{"compound": "PH3 adsorbed on bare NiAl(110)", "system": "coverage 1.08 per nm², intact", "method": "RPBE", "remark": "the same calculation in r2SCAN+rVV10 missed its lab check", "adsorption energy (negative if bound) [eV]": -0.50}
{"compound": "Hf(OMe)4 adsorbed on bare θ-TaN(0001), ending in Ta", "system": "undissociated, 1.12 molecules/nm²", "method": "rev-vdW-DF2", "remark": "the same calculation in r2SCAN+rVV10 missed its lab check; partly dissociated, with a bond stretched by over 18%; counts from the monomer, though the vapour can be largely dimers; the surface is metastable, as it has a lower form", "adsorption energy (negative if bound) [eV]": -3.36}